Calculated properties

AlB3N2As2 (space group Pmm2) was studied in DFT (LDA) (remark: doubtful: it includes the strain energy of another functional's geometry), where its ΔHf equals -0.02 eV/atom.
Within SCAN, silver bromide (space group Fm3̄m, cubic) (at the lattice parameters of AgCl) (remark: without LO-TO splitting) is found to have a highest Γ-point phonon frequency of 126 1/cm. In experiments on unstrained AgBr (NaCl type, Fm-3m), the zone-centre TO phonon is 79 cm⁻¹.
Ta₂Se₅ (space group Cmmm, orthorhombic) was studied in DFT (PBE), where its ΔHf equals -0.39 eV/atom.
Within DFT (PBE), W₃Pt (space group P2/m, monoclinic) is found to have an average of the 14 shortest interatomic distances from the Pt site of 2.957 Å.
Within PET-MAD-S 1.6 (machine-learned potential), TaNbC2 (space group P-6m2) (remark: without LO-TO splitting) is found to have a highest Γ-point phonon frequency of 695 1/cm.
Al3AsSb2 (space group P3m1) was studied in PET-OMAD-S (machine-learned potential) (remark: without LO-TO splitting), where its highest Γ-point phonon frequency equals 348 1/cm.
InGa₂AlP₄ (space group Pm, monoclinic) (uniaxial strain ε = -1% along [001]) was studied in DFT (PBE), where its unit-cell edge length a equals 6.525 Å, its lattice parameter b equals 3.972 Å, its c equals 6.801 Å, its theoretical density equals 3.817 g/cm3, its average nearest-neighbor distance ⟨dNN⟩ equals 2.396 Å and its shortest Ga–X distance (X in the first shell) equals 2.343 Å.
cubic SrHfO3 (space group Pm-3m) was studied in hybrid DFT (HSE06), where its theoretical E_gap equals 5.32 eV. In experiments on SrHfO3 (Pm-3m), the band gap is 6.1 eV (cubic perovskite).
Within PBE+D3(BJ), PtSn₂Nb₂S₁₀ (space group Cm, monoclinic) (+4.5% shear deformation between [001] and [010]) (remark: doubtful: the cells may differ in a second way, such as a distortion that only some of them made, so their differences needn't come from the stated change) is found to have a strain energy of 3.115 meV per atom and a shear stress τ of 1.443 GPa.
AlBN₂ (space group Pmma, orthorhombic) (1.5 GPa) was studied in DFT (LDA), where its me* equals 0.53 m0.
PbMgS₂ (space group P3m1, trigonal) was studied in HSE06@PBE, where its theoretical lowest direct bandgap equals 2.433 eV.
RuWNiAl (space group F4̄3m, cubic) (at the lattice parameters of RuCoNiAl) was studied in DFT (PBEsol), where its net magnetization equals 0.00 Bohr magnetons per atom.
A 2D sheet of NbWS₄ (in-plane εxx = εyy = +1.2%) was studied in PET-MAD-S 1.6 (machine-learned potential), where its strain energy equals 3.965 meV per atom and its average in-plane stress (tensile positive) equals 1.681 N/m.
WCoSi₂ (space group P4/mmm, tetragonal) was studied in DFT (PBE), where its V/N equals 12.6 Å³ per atom.
PbSi₂CGe₂ (space group P3m1, trigonal) was studied in DFT (PBE), where its average DOS within approximately ±0.2 eV of the Fermi level equals 0.051 states/eV per atom, its shear modulus (VRH average) equals 51.04 GPa, its Young's modulus E in the Hill approximation equals 123.5 GPa, its elastic stiffness c11 equals 149.6 GPa, its elastic stiffness c12 equals 38.57 GPa and its elastic stiffness c13 equals 24.84 GPa.
Pb₂SnTiO₆ (space group P4/mmm, tetragonal) was studied in DFT (LDA), where its me* equals 0.71 m0.
MgZnO2 (space group P3m1) was studied in SevenNet-0 (machine-learned potential), where its relative energy E_rel (reference: Cm structure) equals -2.97 meV per atom.
Sr3Mn2WO9 (space group P63mc) was studied in PBE+U, where its V/N equals 13.4 Å³ per atom.
Within DFT (PBE), CoCuAl (space group Imma) (at 8 GPa) is found to have a theoretical E_gap of 0.00 eV.
Within DFT (PBE), MnCoC₂O₆ (space group R3̄, rhombohedral) ((0001) in-plane biaxial strain of -2.25%) is found to have a max. atomic spin moment ms of 4.451 Bohr magnetons, a strain energy of 8.165 meV per atom and a mean in-plane normal stress in the tension-positive convention of -5.472 GPa.
Within LAK, AgCuAl₃ (space group P3m1, trigonal) is found to have an average DOS within approximately ±0.2 eV of the Fermi level of 0.231 states/eV per atom.
Within PBE0@PBE, SnPtS₄ (space group C2/m, monoclinic) is found to have a theoretical E_gap of 1.84 eV.
Within PBE+D3(BJ), Rb4AsF (space group R-3m) is found to have a V/N of 34.9 Å³ per atom.
Within DFT (PBEsol), NaCuH₂O₂ (space group C2, monoclinic) is found to have a me* of 1.11 m0.